First-principles data

With ωB97M-V/SMD//B3LYP-D4 with 12 explicit outer waters plus a DLPNO-CCSD(T) correction found without them, we obtain for the reaction [SiF2(OH)3]⁻ + HF ⇌ [SiF3(OH)2]⁻ + H2O in aqueous solution (remark: not checked against measurements, and ωB97M-V/SMD's mean absolute error on binding constants is 1.8 log units) a log10 equilibrium constant (25 °C) of 5.6. With ωB97M-V/SMD//B3LYP-D4 with 12 explicit outer waters, we obtain for the aqueous equilibrium [TiOCl2(OH)2(H2O)]²⁻ + Cl⁻ + H⁺ ⇌ [TiOCl3(OH)]²⁻ + 2 H2O (remark: not checked against measurements, and ωB97M-V/SMD's mean absolute error on binding constants is 1.8 log units; a species often fell apart among outer waters) a log10 equilibrium constant (25 °C) of -0.3 and a standard Gibbs free energy change for the reaction at 25 °C of 1.8 kJ/mol.